Formula	Symmetry	System	Functional	Electron density-of-states effective mass (HSE06) [m0]	Assured electron DOS mass m$_{de}$ calculated with the HSE06 hybrid functional [m0]	Smallest HSE06 direct gap between the first and second conduction bands near the band edge [eV]	HSE06-calculated limited DOS effective mass of electrons [m0]
rhombohedral thallium indium iodide TlInI$_2$	R$\bar{3}$m	carriers: electrons	a calculation of masses (PBEsol's bands fitted to HSE06's, with spin-orbit coupling)	0.60	0.28	1.15	0.28